Relaxed structures from a DFT study of the recoil ejection of MgF from the surface of initially bare MgO(100), then modified (O replaced by 2 F: 8.5 per nm²); 1 Mg-O and 1 F-Mg bonds to the surface and whose Mg is outermost

They can include metastable forms, forms that only their symmetry keeps from distorting, and reference structures, such as a clean host or a free molecule. Many lattices were held, and may come from another functional. Learned potentials proposed many of the starting structures, and made any amorphous part.

A slab (24 F, 48 Mg and 36 O atoms), relaxed in r2SCAN with the first 32 atoms held:
108
Lattice="11.8655 0 0 0 11.8655 0 0 0 20.3" pbc="T T F"
O 1.464 1.476 2
O 4.431 1.476 2
O 7.397 1.476 2
O 10.364 1.476 2
Mg 2.948 2.96 2.04
Mg 5.915 2.96 2.04
Mg 8.881 2.96 2.04
Mg 11.847 2.96 2.04
O 1.464 4.442 2
O 4.431 4.442 2
O 7.397 4.442 2
O 10.364 4.442 2
Mg 2.948 5.926 2.04
Mg 5.915 5.926 2.04
Mg 8.881 5.926 2.04
Mg 11.847 5.926 2.04
O 1.464 7.408 2
O 4.431 7.408 2
O 7.397 7.408 2
O 10.364 7.408 2
Mg 2.948 8.892 2.04
Mg 5.915 8.892 2.04
Mg 8.881 8.892 2.04
Mg 11.847 8.892 2.04
O 1.464 10.375 2
O 4.431 10.375 2
O 7.397 10.375 2
O 10.364 10.375 2
Mg 2.948 11.859 2.04
Mg 5.915 11.859 2.04
Mg 8.881 11.859 2.04
Mg 11.847 11.859 2.04
O 2.948 2.96 4.026
O 5.915 5.926 4.026
O 8.881 8.893 4.026
O 11.847 11.859 4.026
Mg 10.415 1.425 4.082
Mg 1.465 1.477 4.108
Mg 4.379 1.528 4.083
O 8.882 2.96 4.148
Mg 1.516 4.391 4.082
Mg 4.432 4.443 4.108
Mg 7.346 4.494 4.083
O 11.849 5.926 4.148
Mg 4.482 7.358 4.082
Mg 7.398 7.409 4.108
Mg 10.312 7.46 4.083
O 2.949 8.893 4.148
Mg 7.448 10.324 4.082
Mg 1.413 10.427 4.083
Mg 10.365 10.376 4.108
O 5.916 11.859 4.148
O 2.935 0.006 4.209
Mg 7.398 1.477 4.16
O 11.86 2.946 4.208
O 5.901 2.972 4.209
Mg 10.365 4.443 4.16
O 2.961 5.913 4.208
O 8.868 5.938 4.209
Mg 1.465 7.409 4.16
O 5.928 8.879 4.208
O 11.834 8.905 4.209
Mg 4.432 10.376 4.16
O 8.894 11.846 4.209
F 4.496 1.407 6.121
F 1.465 1.477 6.139
F 10.296 1.542 6.121
F 4.432 4.443 6.139
F 7.462 4.373 6.121
F 1.396 4.509 6.121
F 10.428 7.34 6.121
F 7.398 7.41 6.139
F 4.363 7.475 6.121
F 1.529 10.306 6.121
F 7.329 10.442 6.121
F 10.364 10.376 6.139
O 7.398 1.477 6.238
Mg 8.881 2.96 6.215
O 10.364 4.443 6.238
Mg 11.847 5.926 6.215
O 1.465 7.409 6.238
Mg 2.948 8.893 6.215
O 4.431 10.376 6.238
Mg 5.915 11.859 6.215
Mg 2.847 0.092 6.355
Mg 0.079 2.86 6.354
Mg 5.814 3.058 6.355
Mg 3.046 5.827 6.354
Mg 8.78 6.025 6.355
Mg 6.012 8.793 6.354
Mg 11.746 8.991 6.355
Mg 8.978 11.759 6.354
F 8.727 0.141 8.221
F 6.059 2.804 8.222
F 8.881 2.958 8.191
F 11.693 3.107 8.221
F 9.025 5.77 8.222
F 11.847 5.924 8.191
F 2.794 6.073 8.221
F 0.126 8.737 8.222
F 2.948 8.891 8.191
F 5.76 9.04 8.221
F 3.093 11.703 8.222
F 5.914 11.857 8.191
Mg 7.396 1.475 8.275
Mg 10.363 4.442 8.275
Mg 1.463 7.408 8.275
Mg 4.43 10.374 8.275
